1. amorphous HfSiO4, one He atom, at one cell's lowest site, centred 2.7 Å from the nearest atom of the undisturbed glass, closest contact He to O 2.72 Å: r2SCAN on r2SCAN+rVV10 geometries (remark: not checked against measurements; a learned potential made the glass) solution energy (relative to the free gas, negative if bound) 0.02 eV